r²SCAN ΔSCF on r²SCAN+rVV10 geometries gives a surface Ta atom (bonded to H and 3 N, and to C of the adsorbate; level with the adsorbate-free surface's top heavy atom) beside reacted HCOOH (split into CH2O (on Ta) and O (on Ta)) on bare θ-TaN(0001), ending in Ta (coverage 1.12 × 10¹⁴ cm⁻²) (remark: its lab check passed, but had no case like this; the surface is metastable, as it has a lower form; its calibration, in a metal, may not carry over; other products may be lower) a core-level Ta 4f7/2 binding energy (from the Fermi level, calibrated to one measured line) of 22.78 eV.
PBEsol ΔSCF on r²SCAN+rVV10 geometries predicts that a surface Ta atom (bonded to 10 Ta, and to Cl of the adsorbate; level with the adsorbate-free surface's top heavy atom; one of 4 alike) beside the adsorbed product of the step HfCl4 → HfCl3* + Cl* on clean (110) surface of tantalum (coverage 0.81 × 10¹⁴ cm⁻²) (remark: its lab check passed, but had no case like this; the product may have lower forms) has a core-level Ta 4f7/2 binding energy (from the Fermi level, calibrated to one measured line) of 22.00 eV and a core-level Ta 4f7/2 binding-energy shift (relative to the substrate's own line) of 0.44 eV.